First-principles data

Task: estimate the rVV10 result for monoclinic Ge7SSe7Sn (space group Pm) (uniaxial [001] strain of +1.5%, laterally clamped) (remark: doubtful).
Answer: mean electron mass 0.32 m_e